Q: What does r2SCAN meta-GGA give for hexagonal Sc₆Sn₂P in #189?
A: The 3d orbital population per Sc atom (occupied states) is 1.9, the centroid of the occupied Sc 3d PDOS (E_F = 0) is -1.45 eV, the 5s orbital population per Sn atom (occupied states) is 1.4, the centroid of the occupied Sn 5s PDOS (E_F = 0) is -7.76 eV, the 5p orbital population per Sn atom (occupied states) is 3.4 and the centroid of the occupied Sn 5p PDOS (E_F = 0) is -2.40 eV.

Q: What does r2SCAN meta-GGA give for hexagonal Ca₂PdIn₃ in #194?
A: The width of the hyperbolic region is 0.00 eV and the absorptive part ε_2 of the interband dielectric function averaged from 800 to 2500 nm is 40.

Q: What does r2SCAN meta-GGA give for tetragonal Rh₅Ga₄Ge in #123?
A: The DOS at the Fermi level is 0.36 per eV per atom.

Q: What does r2SCAN meta-GGA give for hexagonal Ta₃V₂Ge₃ in #193?
A: The density of states at the Fermi energy including spin-orbit interaction is 0.61 per eV per atom.

Q: What does r2SCAN+rVV10 shifted to the HSE06 gap give for C30H26Co3O16 in P-1?
A: The long-wavelength refractive index is 1.73, the electronic contribution to the dielectric constant is 2.99, the real refractive index (589 nm) is 1.78, the birefringence Δn at long wavelengths is 0.163, the birefringence at 589 nm is 0.180 and the Abbe value is 16.

Q: What does r2SCAN meta-GGA give for monoclinic InVSe₃ in #11?
A: The magnetization M is 0.0 μB/atom.

Task: estimate the r2SCAN meta-GGA result for Ag2In in Cmcm.
Answer: computed E_g 0.0 eV

Task: estimate the r2SCAN+U result for SrMg14VO16 in Pmmm.
Answer: convex hull distance ΔE_hull 112 meV/atom and crystallographic density D_x 3.82 g cm⁻³